Fe8Ir (I4/mmm), (110) surface, 12.1 Å film
functional: vdW-DF-C09
theoretical electronic band gap: 0.00 eV

FeNi5(110) surface (P4/mmm), 6.9 Å slab
functional: WC
theoretical electronic band gap: 0.00 eV

KZrSe2F (P21/m), (010) surface, 3.8 Å film
functional: r²SCAN+SOC
theoretical electronic band gap: 2.30 eV

Ca2AuO2Cl (R-3m)
functional: LDA
theoretical electronic band gap: 2.86 eV

Sc6RuGa2 (P-62m)
functional: HSE12
theoretical electronic band gap: 0.00 eV

RuPt2O6 (P-31m)
functional: optB88-vdW
theoretical electronic band gap: 0.00 eV

SrCaPd2O6 (Amm2)
functional: HSE06
theoretical electronic band gap: 2.23 eV

V7Ru(100) surface (I4/mmm), 10.5 Å slab
functional: vdW-DF2
theoretical electronic band gap: 0.00 eV

Ti8V4PdAu3 (Cm)
functional: HSE12s
theoretical electronic band gap: 0.00 eV

CaZnPH(11-20) surface (P63mc), 4.0 Å slab
functional: HSE06
theoretical electronic band gap: 2.97 eV

Zn2SnGeW2O12 (P-3)
functional: PBEsol
theoretical electronic band gap: 2.39 eV

Fe4Pt3Co (P-1)
functional: HSE12s
theoretical electronic band gap: 0.00 eV